Al<sub>4</sub>Ge<sub>3</sub> (Pnnm)
functional: r2SCAN
V/N: 22 Å3/atom